Simulation summary

- WPtAg (P4/nmm): DFT-PBEsol mean density of states in a window of roughly ±0.2 eV centred on EF 0.403 states/eV per atom
- TiP-type ZrAs, shear strain of +5.4% between the [11-20] and [0001] directions: hybrid DFT (HSE06) mean density of states in a window of roughly ±0.2 eV centred on EF 0.257 states/eV per atom